Within optB86b-vdW on r2SCAN geometries, vacancy-mediated manganese diffusion in tantalum carbide (TaC) (Fm-3m, cubic) (C-site substitutional–vacancy pair, vacancy also on the C site) (remark: not checked against measurements) is found to have a vacancy–solute binding energy, positive for attraction of 0.08 eV.

Ga migration by the vacancy mechanism in TiAl3 (I4/mmm) (on Al's site, paired with a vacancy of Al) was studied in PBEsol on r2SCAN geometries (remark: not checked against measurements), where its vacancy–solute binding energy, positive for attraction equals 0.03 eV.